{"formula": "AlBa₂Ge₂", "sg": "P4₂/mmc, no. 131", "xc": "r²SCAN", "bulk modulus under hydrostatic pressure [GPa]": 37, "highest vibration at Γ, without the longitudinal shift [cm⁻¹]": 290}